compound; space group; case; functional; remark; result
reaction 5 MoCl4(g) + 29/3 SiH3CH3(g) → Mo5Si3(s) + 20/3 SiHCl3(g) + 67/6 H2(g) + 29/3 CH3(g); -; -; optB88-vdW//rev-vdW-DF2; this method missed its lab check, putting depositions too far uphill; "electronic reaction energy 5.33 eV; reaction free energy with each gas at 1 bar (200 °C) -2.76 eV; reaction free energy with each gas at 1 bar (300 °C) -4.17 eV; reaction free energy with each gas at 1 bar (400 °C) -5.60 eV"
amorphous In-Ga mixed oxide with a molar In-to-Ga ratio of 1:2; -; "Ga atom (bonded to 4 O; 3.83 Å from the defect) at an O vacancy (charge 0; the missing O was bonded to 1 In and 2 Ga; nearest metals In at 1.6 Å, Ga at 1.7 Å, Ga at 2.4 Å, Ga at 3.2 Å and Ga at 3.7 Å)"; HSE06 on r2SCAN geometries; "such values missed their lab check; a learned potential made the glass"; quadrupole coupling C_Q of ⁷¹Ga -10.3 MHz
the reaction Al(CH3CH(CH2)CH3)I* → AlI* + CH3CH(CH2)CH3* on Al/Cu-terminated η2-CuAl(001) (axes b < c < a); -; -; RPBE//rev-vdW-DF2; this method puts whole depositions too far uphill; reaction energy (each species adsorbed separately) -0.02 eV
a 4-atom Au cluster on Si(111), with one CH3 on each top Si atom; -; lowest form found, unreacted with the surface; rev-vdW-DF2; "the same calculation in r2SCAN+rVV10 missed its lab check; may include a change of the surface itself; an atom lies within the surface; includes the cost of raising sunken adatoms to the surface; the intact adatom is only metastable; rests on an intact structure that is metastable against reacting with the surface"; "binding energy per atom against isolated adatoms (positive if bound) 1.37 eV; energy to detach one atom as an isolated adatom 2.12 eV"
Pt(CO) adsorbed on Pt(111); -; -; RPBE//rev-vdW-DF2; the same calculation in rev-vdW-DF2 missed its lab check; formation energy (against Pt(s), CH4(g), H2O(g) and H2(g)) 1.79 eV
aminated monoclinic HfO2(001), with 3.8 bridging NH2 and 3.8 bridging OH per nm²; -; band of the scissor of NH2 bonded to two Hf (one mode per cell) at the reacting site after the step N-H* + MoO2Cl2 → N-MoO2Cl* + HCl, 1.1 nm² cell; DFT (PBEsol); "not checked against measurements; the product may have lower forms; rough, from few k-points"; infrared intensity (per cell, summed over both in-plane directions) 21 km/mol
amorphous In-Ga-Zn-O (In:Ga:Zn = 3:1:2); -; "O atom (bonded to 3 In and 1 Ga; 3.05 Å from the defect) at an O vacancy holding one H (charge -1; as H on metal; the missing O was bonded to 1 In and 2 Zn; nearest metals Zn at 1.8 Å, In at 1.9 Å, Zn at 1.9 Å, In at 3.1 Å and Ga at 3.5 Å)"; HSE06 on r2SCAN geometries; "such values missed their lab check; a learned potential made the glass; it may ionize in a larger cell; metals trap two of the electrons, and in HSE06 such forms are almost never as stable as charge +1"; quadrupole coupling C_Q of ¹⁷O 3.54 MHz
HfO2 in the tetragonal P42/nmc structure with Ba replacing 6.25% of the cations, charge-balanced by vacancies on 3.12% of the O sites; -; clamped to the polar phase's (001) plane at -2% biaxial strain, in its own lowest orientation, one quasi-random Hf30Ba2O62 cell; DFT-LDA; "the same calculation in r2SCAN+rVV10 missed its lab check; the tetragonal cell is distorted, and is tetragonal only on average"; energy relative to the polar Pca21 film 0.5 meV per formula unit
InAl3P4; P-43m; Ta on In's site, an ordered alloy; r2SCAN with HSE06 band edges; -; "highest stable charge 2 e; lowest stable charge 0.00 e"
hydroxylated anatase TiO2(001), with 4.7 terminal OH per nm²; -; "F atom (bonded to Ti of the surface; one of 2 alike) of reacted XeF2 (split into Xe (with no bond to the surface) and 2 × F (on Ti)), coverage 0.78 per nm²"; PBEsol ΔSCF on r2SCAN+rVV10 geometries; "not checked against measurements; the real surface's full reconstruction is left out; other products may be lower"; core-level F 1s binding-energy shift (relative to F bonded to Xe in gaseous XeF2) -2.08 eV
interstitial N2 in amorphous In-Zn-O (In:Zn = 1:2); -; mean over sites beside voids; HISS + transition-state theory with r2SCAN prefactors; "a learned potential made the glass; not checked against measurements; a lower hop is often missed; one hop doesn't show how mobile it is"; "log10 of the lowest-barrier hop's rate per second (charge 0, N2 moves to another place, at 100 °C) -10.7; log10 of the lowest-barrier hop's rate per second (charge 0, N2 moves to another place, at 250 °C) -3.9; log10 of the lowest-barrier hop's rate per second (charge 0, N2 moves to another place, at 400 °C) -0.1"
gaseous InH2(SiMe3); -; name: dihydrido(trimethylsilyl)indium; binary-encounter-Bethe (BEB) theory on G0W0 levels//ωB97X-D3(BJ); not checked against measurements; "total electron-impact ionization cross section at 70 eV 18.8 Å²; total electron-impact ionization cross section at 100 eV 18.0 Å²; total electron-impact ionization cross section at 200 eV 14.0 Å²; total electron-impact ionization cross section at 500 eV 8.19 Å²; total electron-impact ionization cross section at 1000 eV 4.97 Å²"
first transition state in the aqueous oxidation of the Si-Si bond of SiF2-Si on an edge of a ten-atom cage cut from silicon and capped with H, as on a (100) face (a cluster model of silicon) by H2O2 with F⁻; -; "3 further explicit waters, etchant at 1 mol/L, its parts already together, multistep oxidation; at this point: Si-F forms"; B3LYP-D4/C-PCM; -; "Si-Si distance (bond to the leaving group) 2.343 Å; magnitude of the imaginary frequency 103 cm-1; Si-F distance (forming bond) 2.398 Å; angle between the forming bond and the bond to the leaving group 82 degrees"
solid Zr2(C7H17N2O)2(OEt)6 (C7H17N2O has SMILES CN(C)CC([O-])CN(C)C); -; molecular crystal, space group P-1, 2 formula units per primitive cell, hypothetical packing copied from the Ti analogue, an ordered model of a disordered crystal; rev-vdW-DF2; -; density 1.374 g/cm³
amorphous In-Ga-Zn-O (In:Ga:Zn = 3:2:1); -; "O atom (bonded to 2 In and 2 Ga; 2.73 Å from the defect) at an O vacancy holding two H (charge +2; as one H on metal and a hydroxyl; the missing O was bonded to 2 In, 1 Ga and 1 Zn; nearest metals Zn at 1.8 Å, Ga at 1.9 Å, In at 2.8 Å, In at 2.8 Å and In at 3.2 Å)"; r2SCAN meta-GGA; "such values missed their lab check; a learned potential made the glass"; "quadrupole coupling C_Q of ¹⁷O -2.56 MHz; field-gradient asymmetry η 0.49"
Si (Fd-3m) substitutionally doped with 1.5×10²¹ cm⁻³ Cd (3.12 at.%); -; periodic array of neutral dopants, at the undoped r2SCAN lattice, no spin-orbit coupling; TASK on r2SCAN geometries; "not checked against measurements; its carriers are neither clearly free nor bound"; "shift of the conduction band edge on doping (aligned at the host's cores) 0.178 eV; spectral weight kept by the conduction band edge 94 %; share of the conduction band edge on Cd 3.2 %"